DFT results

| Formula | Space group | Theory | Result |
|---|---|---|---|
| Y2Rh4ZnGa3 | P-4m2 | DFT (r2SCAN) | 11 component of the elastic stiffness tensor in Voigt notation 173 GPa; 12 component of the elastic stiffness tensor in Voigt notation 99.6 GPa; 13 component of the elastic stiffness tensor in Voigt notation 125 GPa; 33 component of the elastic stiffness tensor in Voigt notation 175 GPa; 44 component of the elastic stiffness tensor in Voigt notation 21.9 GPa; 66 component of the elastic stiffness tensor in Voigt notation 38.0 GPa |
| KLiPa2Se5 | I4/mcm | r²SCAN+rVV10 | V/N 25.2 Å³/atom |
| Y4P3S | I4/mmm | DFT (r2SCAN) | shear modulus μ 66.4 GPa; E-modulus 161 GPa; Poisson's ratio σ 0.21; density ρ 4.45 g/cm^3; incompressibility K 93.4 GPa; universal anisotropy 0.45 |
| TiCuAu | I4mm | DFT (r2SCAN) | density ρ 11.3 g/cm^3 |
| Co2IrAl4 | R-3m | DFT (r2SCAN) | small-sphere absorption in water over the 400–700 nm range 21 μm²/μm³; small-sphere absorption in water over the 700–1350 nm range 6.8 μm²/μm³ |
| Tl2PaF7 | C2/c | DFT (r2SCAN) | electron effective mass along c 16 m_0 |
| C12H16Br2O2 | P-1 | r²SCAN+rVV10 shifted to the HSE06 gap | direct optical absorption onset E_onset at 1 μm⁻¹ 4.67 eV; calculated energy difference ΔE (absorption onset minus band gap) 0.23 eV; direct optical absorption onset E_onset at 10 μm⁻¹ 4.75 eV; absorption coefficient at 589 nm from direct transitions 0.00 per μm; ideal solar cell efficiency for a 0.5 μm thick absorber with direct absorption only 0.0 % |
| ordered Hf0.5Zr1.5Pd | P4mm | DFT (r2SCAN) | calculated Eg^SOC 0.00 eV |